Simulation summary

hybrid DFT (HSE06) gives B3S3Cl3 [P63/m, #176] a calculated minimum direct band gap of 4.75 eV.
DFT (r2SCAN) gives Zn2La4CsGeAsO5 [P2/m, #10] a calculated minimum direct band gap of 0.25 eV.
DFT (r2SCAN) gives ordered Cd0.125Zn0.875P2 [C2, #5] a volume per atom of 20.1 Å3/atom.
DFT (r2SCAN) predicts that calcium gallium aluminum oxide (Ca4Ga7AlO16) [Pm, #6] has a volume per atom of 10.2 Å3/atom.
DFT (r2SCAN) predicts that AlGe14Si [R3m, #160] has a total magnetic moment per atom of 0.00 μ_B/atom.
DFT (r2SCAN) predicts that AlOF [Pmn21] has a bulk modulus of 152 GPa.
DFT (r2SCAN) gives lithium magnesium nitride (Li5Mg2N3) [R3m, #160] a volume per atom of 10.6 Å3/atom.
DFT (r2SCAN) predicts that IrTaO4 [I41md] has a density ρ of 10.66 g/cc, an energy above the convex hull of competing phases of 95 meV per atom and an E_coh of 6.47 eV per atom.
vdW-DF3-opt2 predicts that Li2NH3Te [C2/m, #12] has an E_form of -0.64 eV per atom.
r2SCAN+rVV10 gives Mg4CdIn4Ga2O24P4 [C2/m, #12] an E_form of -2.40 eV per atom.
DFT (r2SCAN) gives the BiSn2Pt3Hf2Lu (010) surface [C2221, #20] a surface energy per unit area of 1.58 J/m².
HSE06+D3 gives AlBePTe [R3m, #160] a volume per atom of 20.6 Å3/atom.
DFT (r2SCAN) predicts that GdGe26Si26Bi [R3m] has a maximum local magnetic moment of 6.99 μ_B, a saturation magnetic polarisation J_s of 0.00 T and an energy advantage of parallel spin alignment over the best alternative arrangement of -1 meV per magnetic atom.
DFT (r2SCAN) predicts that interstitial He (He(i)) in ScCu4Au intermetallic [F-43m, #216] has a change in the cell's net magnetic moment due to a single helium interstitial of 0.00 μ_B.
DFT (r2SCAN) predicts that Mo3Ta2Ti2Si2N10 [R3m, #160] has a density ρ of 7.95 g/cc, an energy above the convex hull of competing phases of 102 meV per atom, an E_coh of 6.35 eV per atom and a DOS at E_F of 0.18 per eV per atom.
DD-RSH-CAM with spin-orbit coupling gives lutetium copper selenide (LuCuSe2) [P3m1, #156] a calculated band gap of 2.26 eV.